First-principles data

1. Cu2HgGeSeS3(001) slab in Cm, #8: r²SCAN specific surface energy 0.3 J/m²
2. Mg3HfIr4(310) slab in Im-3m, #229: r²SCAN specific surface energy 2.4 J/m²